crystal; space group; case; functional; remark; result
polar orthorhombic HfO2 (space group 29) with cation-site La at 6.25% and compensating O vacancies on 1.56% of the O sublattice; -; in-plane lattice fixed to the polar phase's (001) plane at -3% biaxial strain, most stable orientation of this phase, one Hf30La2O63 special quasirandom structure; LDA; not checked against measurements; energy above the polar Pca2_1 film -58.7 meV per formula unit
amorphous indium gallium zinc oxide with an atomic ratio of In:Ga:Zn = 1:3:6; -; "O atom (neighbours Ga at 1.93 Å (which has 4 O), Zn at 1.97 Å (4 O), Zn at 1.99 Å (3 O), In at 2.16 Å (5 O); 2.54 Å from the defect) at an O vacancy (charge +2; the missing O was bonded to 1 Ga and 3 Zn; nearest metals Zn at 2.0 Å, Zn at 2.5 Å, Zn at 2.8 Å, Zn at 2.8 Å and Ga at 3.0 Å)"; HSE06 on r2SCAN geometries; "such values missed their lab check; a learned potential made the glass; includes a lasting rearrangement of the glass"; "oxygen-17 quadrupolar coupling C_Q 1.81 MHz; EFG tensor asymmetry 0.74"
Al3Sc; Pm-3m; randomly placed S atoms on Al sites, 2.9 per 100 lattice sites, or 4% of the Al sites; PBEsol; -; "mass density 3.10 g/cm^3; relative volume difference from the pristine crystal with the same number of sites (uncertain by 0.5 percentage points or more) 0.0 %"
cubic GaP; -; (V_Ga + Te_P) complex, charge +1, spin 3/2, about C3v symmetry, nucleus: Ga with 3 P at 2.34 to 2.35 Å and 1 Te at 2.68 Å, 4.58 Å from the atom with the most spin, mean of 3 alike; HSE06; "the ground state is unsure; the isotropic part lacks core polarization"; "smallest-magnitude principal value of the ⁶⁹Ga hyperfine tensor 1.24 MHz; middle principal value of A(⁶⁹Ga) by magnitude 1.33 MHz; ⁶⁹Ga A-tensor eigenvalue of largest magnitude 8.87 MHz"
(V_As + F) near the interface of cation-terminated In0.5Ga0.5As(001) with overlying Al2O3; -; 2.0 Å into the In0.5Ga0.5As from interface 1, its upper cation-terminated (001) face against Al2O3; TASK; "one site in one model; the same calculation in HSE06 missed its lab check"; E(+2/0) − E_V, with E_V of In0.5Ga0.5As 0.01 eV
intermediate in the aqueous cleavage of the B-O bond of B(OH)2-OSi(OH)3 (a cluster model of borosilicate glass) by F⁻; -; "1 further explicit water, etchant at 1 mol/L, associative path; at this point: adduct"; B3LYP-D4/C-PCM; -; "distance between the central B and the leaving O 1.470 angstrom; length of the new B-F bond 1.449 angstrom; angle subtended at the central atom by the added group and the leaving group 107 degrees"
hydroxylated monoclinic HfO2(001), with 7.6 bridging OH per nm²; -; "Hf atom (in C2H6HfN; bonded to N, and to 4 O of the surface) of the adsorbed product of the step O-H* + (O)2Hf(NMe2)2* → (O)3Hf(NMe2)* + HNMe2 (earlier: Hf(NMe2)4 binds at O-H and loses NMe2 as HNMe2, then the grafted group loses NMe2 as HNMe2 to another O-H), coverage 0.95 per nm²"; r2SCAN on r2SCAN+rVV10 geometries; the product may have lower forms; "ground-state QTAIM charge of Hf 2.48 e; Hf Bader charge (core-hole state, incl. hole charge) 2.58 e; screening electrons gained by the adsorbate with the core hole (Bader count, which overstates charge transfer) 0.58"
grain boundary diffusion of Cl along the Σ5 (310)[001] symmetric tilt grain boundary in fcc Ag; -; -; r2SCAN; this method missed its lab check; "ΔE_sub of Cl relative to the most stable Cl state there 0.00 eV; relative energy of the substitutional Cl–vacancy pair on Ag sites, referenced to the most stable Cl state there 0.17 eV; energy of the Cl interstitial/interstitialcy relative to the lowest-energy Cl configuration there 0.21 eV"
SiO2/Si0.5Ge0.5(001) stack with the Si0.5Ge0.5 coherently strained to silicon; -; "O atom (bonded to 2 Si at 1.60 to 1.64 Å with an angle of 145°; 3.2 Å from the defect's centre; 0.8 Å into the amorphous SiO2 from the interface) at a Si dangling bond (backed by two Si and one Ge, a model of the Pb1 centre) (charge -1; 0.7 Å into the Si0.5Ge0.5 from the interface) in a stack"; PBEsol ΔSCF on HSE06 geometries; "atoms' shifts narrowly missed their lab check; one small model of the interface; the alloy is an ordered stand-in"; "O 1s CLS vs. the same atom with the defect absent -0.61 eV; initial-state component of the O 1s CLS vs. the same atom in the defect-free cell -0.53 eV; core-hole screening contribution to the O 1s shift with respect to the same atom in the absence of the defect -0.08 eV"
alpha-quartz SiO2; -; (Na_i + Zr_Si) complex, global-minimum configuration found for each charge state; HSE06; not checked against measurements; "lowest principal value of the elastic dipole tensor for q = +1, E_F = E_VBM (positive = expansive) 1.9 eV; elastic dipole tensor, middle principal component, q = +1, E_F at VBM, positive if the defect expands the lattice 4.1 eV; largest principal value of the elastic dipole tensor in charge state +1 with the Fermi level at the VBM (positive for lattice expansion) 14.4 eV"
vacant In site close to the coherent, pseudomorphic In0.5Ga0.5As/InP(001) interface; -; in InP, 6.7 Å from interface 1, bonded to 4 P atoms; HISS; "one site in one model; shallow levels aren't counted; the defect moves or rebonds away from this site"; "energetically favoured charge state with E_F at the top of the In0.5Ga0.5As valence band 3 e; stable charge state for the Fermi level at the In0.5Ga0.5As conduction band minimum -3 e"
amorphous indium gallium zinc oxide with an atomic ratio of In:Ga:Zn = 1:4:1; -; "In atom (neighbours O at 2.04, 2.07, 2.08 and 2.08 Å; nearest metal Ga at 3.37 Å; 4.01 Å from the defect) at an O vacancy with one H 2.2 Å away (charge 0; as H on metal; the missing O was bonded to 3 Ga; the metals nearest to the vacant site are Ga at 1.6 Å, Ga at 1.7 Å, Ga at 2.4 Å, Ga at 3.7 Å and Ga at 3.7 Å)"; LAK on r2SCAN geometries; "a learned potential made the glass; this form is never the stable one in HSE06"; "s-like net spin within the atom's PAW radius 0.000 electrons; p-orbital spin population in the atom's PAW sphere 0.000 electrons; d-projected spin population within the atomic PAW sphere 0.000 electrons"
unmodified aluminum (111); -; ordered monolayer of the phosphonic acid C11H25O3P (R-PO(OH)2 → RPO3H* + ½ H2, R = undecyl), areal density 4.84 nm⁻², 1-molecule supercell; rev-vdW-DF2; this kind of calculation missed its lab check; ML thickness (top atom of uncoated substrate to top atom of film, leaving out H) 14.9 angstrom
Ir(cyclo[C(CHCH3)CHCHCHCH]) adsorbed on Ir(111) precovered with 3.9 N atoms per nm²; -; surface cell area 1.03 nm²; rev-vdW-DF2; this method missed its lab check on clean surfaces; "formation energy E_f with respect to solid iridium and gaseous CH4 and H2 6.98 eV; ΔE_ads relative to the clean surface (positive = weaker adsorption) 0.52 eV"
an interstitial N2 molecule in amorphous In-Ga-Zn oxide (In:Ga:Zn = 3:1:2); -; mean over sites beside voids; HSE06 + transition-state theory with r2SCAN prefactors; "a learned potential made the glass; not checked against measurements; a lower hop is often missed; one hop doesn't show how mobile it is"; "log10 rate of the lowest-barrier N2 diffusion hop, in s⁻¹, charge state 0, T = 100 °C -10.5; log10 rate of the lowest-barrier N2 diffusion hop, in s⁻¹, charge state 0, T = 250 °C -4.0; log10 rate of the lowest-barrier N2 diffusion hop, in s⁻¹, charge state 0, T = 400 °C -0.4"
amorphous ternary oxide containing indium and zinc in a mole ratio of 1 to 3; -; O atom (bonded to 1 In and 3 Zn at 1.92 to 2.13 Å), defect-free quenched configuration #7; LAK on r2SCAN geometries; "such values missed their lab check; a learned potential made the glass"; oxygen-17 quadrupolar coupling C_Q -1.80 MHz
the aqueous cleavage of the Ta-O bond of TaO(OH)2-OTaO(OH)2 (a cluster model of Ta2O5) by acid hydrolysis with H3O⁺; -; 6 further explicit waters, etchant at 1 mol/L, hydrolysis; B3LYP-D4/C-PCM; "this method missed its lab check; the metal has fewer neighbors than in many solids, so may react far more easily than its film; the metal may hold too few waters; ωB97M-V's barriers on metals are below measured ones; forms with a further bridge, which can be much lower, were left out"; G(top) − G(bottom) at 25 °C for the two points that set the ωB97M-V barrier 60.3 kJ mol⁻¹
W(110) (clean surface); -; "P atom (in C4H10O2P; bonded to 2 O and C, and to W of the surface) of reacted BuPO3H2 (split into C4H10O2P (on W) and OH (on W)), adsorbed at a surface density of 0.67 × 10¹⁴ per cm²"; r2SCAN+rVV10; other products may be lower; "length of the shortest phosphorus–oxygen bond 1.58 angstrom; longest P–O bond 1.70 angstrom; interatomic distance between bonded P and C atoms 1.82 angstrom; interatomic distance of the P-W bond (adsorbate to substrate) 2.39 angstrom; vertical distance above the highest heavy atom of the adsorbate-free surface 2.2 angstrom"
amorphous In-Ga-Zn oxide (In:Ga:Zn = 2:1:3); -; "O atom (bonded to 2 In and 2 Zn; 2.81 Å from the defect) at interstitial H (charge -1; as H on metal; nearest metals Zn at 1.7 Å, Ga at 1.8 Å, In at 2.6 Å, Ga at 3.0 Å and Zn at 3.0 Å)"; HSE06 on r2SCAN geometries; "such values missed their lab check; a learned potential made the glass; usually not the lowest form at this charge"; oxygen-17 quadrupolar coupling C_Q -3.17 MHz
amorphous In-Zn oxide (In:Zn = 2:1); -; "In atom (bonded to 5 O; 3.95 Å from the defect) at interstitial H (charge -1; as H on metal; nearest metals Zn at 1.7 Å, In at 2.1 Å, In at 3.0 Å, Zn at 3.3 Å and In at 3.9 Å)"; r2SCAN; "such values missed their lab check, which had only other elements; a learned potential made the glass; usually not the lowest form at this charge"; "C_Q (e²qQ/h) of ¹¹⁵In 174 MHz; EFG tensor asymmetry 0.72"
ordered In0.25Al0.75P; P-43m; point defect Pt_Al, ordered phase of the alloy; HSE06; -; "most positive thermodynamically stable charge state 1 e; lowest charge state that is stable -2 e"
amorphous ternary oxide containing indium and zinc in a mole ratio of 1 to 2; -; "O atom (bonded to 1 In and 3 Zn; 3.76 Å from the defect) at interstitial H (charge -1; as a hydroxyl; nearest metals Zn at 2.3 Å, In at 2.4 Å, Zn at 2.5 Å, Zn at 2.6 Å and In at 3.1 Å)"; LAK on r2SCAN geometries; "such values missed their lab check; a learned potential made the glass; it may ionize in a larger cell; metals trap two of the electrons, and in HSE06 such forms are almost never as stable as charge +1; includes a lasting rearrangement of the glass"; oxygen-17 quadrupolar coupling C_Q -2.36 MHz
Zn/W co-doped rocksalt GaN with 12.5% Zn and 4.17% W on the cation sites; -; zero pressure, one Ga40Zn6W2N48 SQS; r2SCAN+rVV10; -; "effective coordination number of nitrogen 5.8; mean interatomic distance from N to its bonded neighbors 2.107 angstrom"
Al(CH3)3 adsorbed on Mo(110) with an O precoverage of 6.2 nm⁻²; -; surface cell area 1.12 nm²; rev-vdW-DF2; an adsorbed state may be short-lived; "net atoms-in-molecules (AIM) charge of the adsorbate -0.01 e; work function shift upon adsorption -0.48 eV; upper end of the adsorbate's harmonic vibrational spectrum 3019 cm⁻¹"
ordered Ga0.25Al0.75P; P-43m; point defect Li_Ga, ordered phase of the alloy; DD-RSH-CAM; not converged with the cell's size; photoluminescence linewidth at 300 K for recombination of a conduction-band electron with the defect in charge state -1 0.37 eV
Si-Si bond oxidation in an aqueous medium with HO2⁻ as the oxidant (silicon represented by a SiF3-SiH(SiH3)2 cluster); -; 3 additional explicit water molecules, 1 M etchant, stepwise oxidation; PBE0-D3(BJ)/SMD//B3LYP-D4; "this method missed its lab check; no saddle was found, so a constrained structure stands in for it"; ΔG‡(TS1) vs. separated reactants (Si–O formation, 25 °C) 25.5 kJ mol⁻¹
acetic acid adsorbed on bare zinc-blende ZnS(110); -; molecularly adsorbed at 0.82 per nm²; r2SCAN+rVV10; -; "length of the shortest adsorbate-to-surface O-Zn bond 2.04 angstrom; shortest donor-H-to-acceptor distance in O-H···S hydrogen bonds from the adsorbate 2.31 angstrom; maximum adsorption-induced C–O bond length change -0.039 angstrom; maximum adsorption-induced O–H bond length change 0.019 angstrom; maximum change in C–C bond length upon adsorption -0.011 angstrom"
Co(CO)(NO)(a) → Co(CO)(a) + NO(a), CoAl(110), Al/Co termination; -; -; harmonic transition-state theory on optB88-vdW//rev-vdW-DF2; "the same calculation in rev-vdW-DF2 missed its lab check on barriers; a ligand is bound by another atom than usual; the saddle has no imaginary mode on a rigid slab"; "lg(k_fwd/s⁻¹) at 200 °C 7.5; lg(k_fwd/s⁻¹) at 300 °C 8.4; lg(k_fwd/s⁻¹) at 400 °C 9.1"
pseudomorphic Al0.25Ga0.75N on GaN(0001); -; "Al atom (bonded to 4 N at 1.89 to 1.91 Å; 3.9 Å from the defect's centre; 1.6 Å into the Al0.25Ga0.75N from the interface at the Ga face (0001) of GaN) at interstitial H (charge +1; 0.2 Å into the Al0.25Ga0.75N from the interface at the Ga face (0001) of GaN) in a stack"; HSE06 ΔSCF; "atoms' shifts narrowly missed their lab check; one small model of the interface; the alloy is an ordered stand-in; the frozen core made Al's shifts 12% off in test molecules"; Al 2p binding energy shift referenced to the average in the interior of defect-free Al0.25Ga0.75N 0.34 eV
Rh; Fm-3m; (111) cleavage through a layer of substitutional In on Rh sites, Γ_In = 4.0 nm⁻² (1 per 4 primitive 2D cells), cell charge q = 0, cleaved between atomic planes spaced by 2.19 Å; RPBE on rescaled r2SCAN geometries; "not checked against measurements; may be of another magnetic state"; "change in the work of rigid separation from the pure host value, per indium atom -0.75 eV; maximum traction under rigid separation (estimated at the r2SCAN peak-traction opening) 26.0 GPa; relative change in maximum cleavage stress with respect to the pristine crystal, estimated at the separation where the r²SCAN traction peaks -12.8 %"
NiSi; Pnma; La diffusion via vacancies, Si-substitutional, in a pair with V_Si, axes chosen so that c > a > b, rich limits at Δμ_i = 0 or zero vacancy formation energy, whichever is reached first, without other compounds; PBEsol on r2SCAN geometries; "the same calculation in r2SCAN missed its lab check; may not be converged with the cell's size; an upper bound; diffusion in real samples may be far faster"; "activation energy of diffusion with equilibrium vacancies, Ni-rich 0.48 eV; activation energy of diffusion with equilibrium vacancies, Si-rich 1.66 eV"
polar Pca2₁ phase of HfO2 doped with N on 3.12% of anion sites and compensated by vacancies on 1.56% of O sites; -; (001) film at -2% biaxial strain, Hf32O61N2 cell, lowest unconstrained path found for polarization reversal in 32 formula units; r2SCAN+rVV10; -; "transition-state cell volume normalised by the number of cation sites 32.37 Å³; calculated band gap E_g (at the transition state) 3.55 eV"